DFT results

Task: estimate the TASK result for CdHg2In3Sb3O3 in Cm.
Answer: calculated smallest direct gap 0.962 eV